First-principles data

Crystal & Case & Method & Remark & Result \\
\hline
a-Ga-Zn-O (cation ratio Ga:Zn = 5:1) & Ga atom (with a share of the trapped electrons; neighbours O at 1.84, 1.94 and 2.00 Å; nearest metal Ga at 2.46 Å; 1.52 Å from the defect) at an O vacancy (charge 0; the missing O was bonded to 3 Ga; nearest metals Ga at 1.5 Å, Ga at 1.6 Å, Ga at 2.1 Å, Ga at 3.6 Å and Ga at 3.7 Å) & r2SCAN & such values missed their lab check; a learned potential made the glass & quadrupole coupling C_Q of ⁷¹Ga -37.0 MHz; field-gradient asymmetry η 0.50 \\
amorphous In-Zn oxide (In:Zn = 2:1) & O atom (neighbours Zn at 1.90 Å (which has 4 O), In at 2.10 Å (5 O), In at 2.15 Å (6 O)), defect-free, quenched sample 2, 1 eV broadening, energy scale calibrated to ZnO's measured peak & r2SCAN with a full core hole & not checked against measurements; a learned potential made the glass & peak cross-section of the O K-edge absorption (1st of 2 peaks) 1.03 Mb; peak cross-section of the O K-edge absorption (2nd of 2 peaks) 0.76 Mb \\
OH-terminated α-cristobalite SiO$_{2}$(101) with 4.9 OH nm⁻² as single silanols & reaction O-H* + SnMe(NMe2)3 → O-Sn(NMe2)3* + CH4 (first ligand exchange), periodic cell with a 1.63 nm² cross section & RPBE//r2SCAN+rVV10 & r2SCAN+rVV10 missed its lab check on barriers; a barrierless path may exist & activation barrier (from the adsorbed state) 1.76 eV; transition-state energy (relative to the separated reactants) 1.50 eV; reverse barrier (from the adsorbed products) 2.17 eV \\
W(110)-(2×1)-O (θ = 1/2, 3-fold hollow sites) & C atom (in C2H6N; bonded to 3 H and N; one of 2 alike) of the adsorbed product of the step SiMe3(NMe2) → SiMe3* + NMe2*, adsorbate coverage of 0.88 per nm² & RPBE ΔSCF on r2SCAN+rVV10 geometries & its lab check passed, but had no case like this; the product may have lower forms & core-level C 1s binding energy (from the Fermi level, calibrated to one measured line) 285.21 eV \\
gaseous SnHMe2 & name: hydridodimethyltin & binary-encounter-Bethe (BEB) theory on G0W0 levels//ωB97X-D3(BJ) & not checked against measurements & electron-impact ionization rate coefficient (Maxwellian electrons, kT = 2 eV) 6.4e-16 m³/s; electron-impact ionization rate coefficient (Maxwellian electrons, kT = 3 eV) 4e-15 m³/s; electron-impact ionization rate coefficient (Maxwellian electrons, kT = 5 eV) 2.1e-14 m³/s; electron-impact ionization rate coefficient (Maxwellian electrons, kT = 10 eV) 9.6e-14 m³/s \\
a-In-Zn-O (cation ratio In:Zn = 5:1) & O atom (bonded to 4 In; 3.28 Å from the defect) at interstitial H (charge -1; as H on metal; nearest metals In at 1.7 Å, In at 2.5 Å, In at 3.1 Å, In at 3.3 Å and In at 3.4 Å) & r2SCAN & such values missed their lab check; a learned potential made the glass; usually not the lowest form at this charge; includes a lasting rearrangement of the glass & quadrupole coupling C_Q of ¹⁷O 1.66 MHz; field-gradient asymmetry η 0.46 \\
gaseous ZnCl(OtBu) & name: (tert-butoxo)chlorozinc & G0W0@ωB97X-D3(BJ)//ωB97X-D3(BJ) & - & binding energy of occupied level 1 (counted from the highest, with levels of like energy grouped) 10.0 eV \\
Cu(hfac)(cod)* → Cu(cyclo[CCH$_{2}$CH$_{2}$CHCHCH$_{2}$CH$_{2}$CH])(hfac)* + H* on θ-CuAl$_{2}$(001), Al-terminated, + 3.8 C$_{2}$H$_{5}$/nm² & 1.83 nm² cell, cod: 1,5-cyclooctadiene, hfac: hexafluoroacetylacetonate & harmonic transition-state theory on rev-vdW-DF2 & this method missed its lab check on clean surfaces' barriers; the layer rearranges into a higher form than its reference, and a lower one may exist; an adsorbed state may be short-lived; it may split as it lands; the barrier may be too high, as the path starts above the reactants' lowest state; the surface itself rearranges; may be too fast, as any rise to the separated fragments isn't counted & log10 of the forward rate constant in s⁻¹ (200 °C) 0.2; log10 of the forward rate constant in s⁻¹ (300 °C) 2.3; log10 of the forward rate constant in s⁻¹ (400 °C) 3.8 \\
4H-SiC & pair made of substitutional Mg on the Si site and substitutional Be on the Si site, Si(h)–Si(h) pair, M = 1 μB (q = -1), M = 0 μB (q = -2), metastable at q = -2 & DD-r2SCAN & the spin is unsure & transition level above valence band (-1/-2) 1.29 eV; transition level below conduction band (-1/-2) 2.22 eV \\
AlOF in the amorphous phase & ligand transfer F* + HCOOH → HCOO* + HF, which hands HCOO to a top Al atom (originally bonded to 4 F and 2 O), lateral cell area of 1.39 nm² & ωB97M-V//r2SCAN+rVV10 & r2SCAN+rVV10 missed its lab check on barriers; a higher saddle may lie on the way; one site of one small amorphous model; other bonds change too; the barrier may be largely the molecule's release from another site; the starting site has a lower form & activation barrier (from the adsorbed state) 2.26 eV \\
reaction SiH(SiH$_{3}$)$_{2}$-SiH$_{3}$ + HF$_{2}$⁻ (Si-Si cleavage, aqueous, Si cluster model) & 1 M etchant, 2 more waters treated explicitly, associative channel & PBE0-D3(BJ)/SMD//B3LYP-D4 & this method missed its lab check & Gibbs energy of the product complex relative to the separated reactants (25 °C) -22.7 kJ/mol \\
Si-doped 2H-WSe$_{2}$ (P63/mmc) with 2.08% of Se sites substituted (6.7×10²⁰ cm⁻³) & periodically doped bulk layered solid, neutral dopants, cell held at the pristine r2SCAN+rVV10 size and shape, no spin-orbit interaction & TASK on r2SCAN+rVV10 geometries & not checked against measurements & shift on doping of the lowest level into which the valence band edge splits -0.070 eV; spectral weight of the lowest level into which the valence band edge splits 88 %; shift on doping of the second-lowest level into which the valence band edge splits 0.917 eV; spectral weight of the second-lowest level into which the valence band edge splits 10 % \\